Calculated properties

Formula & Symmetry & System & Functional & Remark & Result \\
\hline
Ba6 Hf1 O8 & Fm-3m & at 4 GPa & DFT-LDA & - & theoretical smallest direct gap 2.457 eV \\
Al5 Co4 Nb1 & P4/mmm & - & r2SCAN meta-GGA & - & basal-plane ρe-ph at room temperature 10.49 micro-ohm cm; c-axis ρe-ph at room temperature 11.14 micro-ohm cm; EPC constant λ 0.120; conduction-electron mean free path at room temperature 23.90 nm \\
V4CrFe & P4/mmm & +1% biaxial strain in the (001) plane & r2SCAN meta-GGA & - & volume 12.4 Å^3/atom \\
Al2 Ga1 In1 P4 & Cm & (001) in-plane biaxial strain of -1.5% & MACE-MPA-0+D3(BJ) (machine-learned potential) & - & volume 21.2 Å^3/atom \\
La2CuSi & Fm-3m & - & GGA-PBEsol & - & volume 23.8 Å^3/atom \\
rhombohedral Al4C3 & R-3m & +2.25% shear strain between [1-100] and [0001] & SevenNet-l3i5 (machine-learned potential) & - & strain energy 1.868 meV/atom; stress in shear 2.286 GPa \\
Fe3 Mn5 & R32 & - & r2SCAN meta-GGA & doubtful: the cell and its end members may not have kept one structure & enthalpy of mixing ΔH_mix with respect to pure Pm-3n manganese and Pm-3n iron -237.2 meV/atom \\
H2 Hf1 Se1 & Pmn21 & - & MACE-MPA-0 (machine-learned potential) & - & frequency of the lowest Γ-point optical mode (negative values denote imaginary frequencies) 67.34 cm⁻¹ \\
Rb2SCl4IBr & I4mm & - & r2SCAN meta-GGA & - & frequency of the lowest Γ-point optical mode (negative values denote imaginary frequencies) 18.54 cm⁻¹; average high-frequency dielectric constant 4.136; n_avg (long-wavelength limit, mean over directions) 2.034 \\
Al1 Cr1 H6 & R-3 & - & BEEF-vdW & - & highest spin magnetic moment among all atomic sites 2.964 Bohr magnetons \\
BaBe2N2 & I4/mcm & - & r2SCAN meta-GGA & - & G_VRH 64.47 GPa; VRH-averaged elastic modulus E 160.7 GPa; elastic stiffness coefficient c11 234.4 GPa; elastic stiffness coefficient c12 136.3 GPa; elastic stiffness coefficient c13 32.07 GPa \\
Hf3 Se2 & I4/mmm & - & HSE06+D3(BJ) & - & frequency of the lowest Γ-point optical mode (negative values denote imaginary frequencies) 82.88 cm⁻¹ \\
lanthanum sulfide iodide & R-3m & - & optB88-vdW & - & volume 35.5 Å^3/atom \\
CuSn4 & Ccce & -1% uniaxial strain along [010] & vdW-DF3-opt1 & - & density of states within about 0.2 eV of the Fermi energy 0.442 states/eV per atom \\
B11 TiAu & P4/nmm & - & GGA-PBEsol & without LO-TO splitting & highest-frequency Γ mode without LO–TO splitting 290 cm⁻¹ \\
Ag4 Al3 & Immm & (001) in-plane biaxial strain of -1% & EAM (force field) & doubtful: it relaxed to a cell whose proportions differ from the given one's by over 8%; without LO-TO splitting & highest-frequency Γ mode without LO–TO splitting 266 cm⁻¹ \\
ScBiSe3 & P21/m & - & mBEEF & - & volume 29.0 Å^3/atom \\
Cd5Cu & P-3m1 & on the lattice of Ag5Cu & HSE06 hybrid DFT & - & density of states within about 0.2 eV of the Fermi energy 0.240 states/eV per atom \\
PdAu2Zn & I-4m2 & - & WC & doubtful: it includes the strain energy of another functional's geometry & formation enthalpy -0.26 eV atom⁻¹ \\
Ag2 Al1 Ga1 S4 & I-4 & - & TPSS & - & theoretical energy band gap 1.69 eV \\
ZrZn7 & Fm-3m & - & HSE06 hybrid DFT & - & formation enthalpy -0.05 eV atom⁻¹ \\
Mo1 N2 W3 & Pmm2 & - & SevenNet-0 (machine-learned potential) & - & volume 12.3 Å^3/atom \\
Cs2 H2 S1 Se1 & Pm & - & optB88-vdW & doubtful: it relaxed to a cell whose proportions differ from the given one's by over 8% & theoretical smallest direct gap 2.832 eV \\
Al2PBi & I-42d & +3% uniaxial strain along [001] & r2SCAN meta-GGA & - & a-axis length 5.856 Å; c-axis length 12.02 Å; ρ_calc 4.735 g/cc; nearest-neighbor distance averaged over all atoms 2.489 Å; smallest first-neighbour distance of bismuth 2.727 Å; longest Bi bond length in the first coordination shell 2.727 Å \\